DFT results

[r2SCAN meta-GGA] Ga2Fe2ThC (P4/mmm): calculated density = 9.18 g/cm3, signed distance to the hull of all other phases (positive above) = 111 meV atom⁻¹, atomisation energy per atom = 5.02 eV per atom, total DOS at the Fermi energy = 0.33 per eV per atom